## FePdPt2 in P4/mmm, -0.75% [110] uniaxial strain
PBEsol+DMFT results
calculated band gap: 0.00 eV

## AlSiP in P3m1, (0001) plane strained biaxially by -4.5%
B3LYP results
calculated band gap: 1.85 eV